Calculated properties

| Compound | System | Theory | Remark | Result |
|---|---|---|---|---|
| SiCl3I adsorbed on CoSi(100) exposing both Co and Si atoms | - | optB88-vdW//rev-vdW-DF2 | the same calculation in rev-vdW-DF2 missed its lab check | adsorption energy (negative values indicate binding) -1.08 eV; formation energy referenced to gas-phase HCl, SiH4, HI and H2 -4.17 eV |
| HfO2(-111) (monoclinic, fluorinated surface, 18.3 F/nm²) | ligand transfer F* + BBr3 → Br* + BFBr2, which hands Br to a top Hf atom (originally bonded to 5 F and 3 O), periodic surface cell, 1.31 nm² in area | r²SCAN+rVV10 | this method missed its lab check on barriers; a lower path may exist; a surface atom is also pulled from its site; the starting site has a lower form; the surface is metastable, as it has a lower form | intrinsic activation energy (relative to the adsorbed reactant) 0.87 eV; E_TS relative to the separated reactants 0.41 eV; E_a,rev (from the adsorbed products) 0.56 eV |
| CHCCHC adsorbate on Ru(0001) | - | rev-vdW-DF2 | - | sum of net atomic Bader charges over the adsorbate -0.95 e; adsorption-induced work function shift Δφ for a surface area of 1.02 nm² per adsorbate -0.44 eV; highest harmonic wavenumber of the adsorbate 3046 cm-1 |
| 6-atom Ir cluster on the Cu(111) surface | minimum-energy surface-parallel geometry | r²SCAN+rVV10 | - | shortest Ir-Ir distance in the cluster 2.40 Å; d_min to surface Cu 2.50 Å; Bader charge transfer from the cluster to the support (positive when the cluster loses electrons) -1.12 e; net spin magnetization of the cluster by Hirshfeld partitioning 0.0 Bohr magnetons; adhesion energy of the cluster to the support, without cluster relaxation energy (positive = attractive) 13.68 eV |